First-principles data

formula & case & theory & remark & activation barrier relative to the adsorbed reactant [eV] \\
\hline
dissociation step *Ru(CO)$_4$ → *Ru(CO)$_3$ + *CO on H/Ru(0001) with 9.8 H atoms per nm² already on the surface & 1.02 nm² cell & r²SCAN+rVV10//rev-vdW-DF2 & the same calculation in rev-vdW-DF2 missed its lab check on clean surfaces' barriers; a ligand is bound by another atom than usual; it may split as it lands & 0.20 \\
the reaction CH3CH2OH* → CH2CH2OH* + H* on Ir(111) precovered with 1.9 hfac per nm² & 1.61 nm² cell, hfac: hexafluoroacetylacetonate & RPBE//rev-vdW-DF2 & the reactant is unbound in this method, so this means little & 0.87 \\